Calculated properties

Task: estimate the HSE06 result for Sr on Hf's site next to Sr on Hf's site in HfZrO4 (space group Pc) (polar orthorhombic phase, Hf and Zr in alternate (001) planes, charge -1, spin 1/2, about C1 symmetry, nucleus: Zr with 7 O at 2.03 to 2.38 Å, 2.11 Å from the atom with the most spin) (remark: this charge is never the stable one).
Answer: net spin on the atom (in its Voronoi cell) -0.013 electrons, net s spin on the atom (in its PAW sphere) -0.003 electrons, net p spin on the atom (in its PAW sphere) -0.001 electrons and net d spin on the atom (in its PAW sphere) -0.010 electrons

Q: What does RPBE ΔSCF on r²SCAN+rVV10 geometries give for a C atom (in CH3Zn; bonded to 3 H and Zn) of reacted ZnMe2 (split into CH3Zn (on Ru) and CH3 (on Ru)) on O-precovered Ru(0001) (0.25 ML, hcp sites, 2×2) (coverage 0.99 per nm²) (remark: not checked against measurements; other products may be lower)?
A: The core-level C 1s binding-energy shift (relative to C bonded to 3 H and Zn in gaseous ZnMe2, after adding the adsorbate-free surface's work function) is -1.54 eV.